[r2SCAN+U+rVV10] BiMnF6 [P-1] (remark: the magnetic order is undecided): highest magnetic moment on any atom = 3.30 Bohr magnetons, μ_0M_s = 0.45 T, energy gain of the FM state over the most stable alternative spin configuration = 0.0 meV per magnetic atom
[DFT-r2SCAN] cubic Sn2Ni [#225]: E_f = -0.13 eV per atom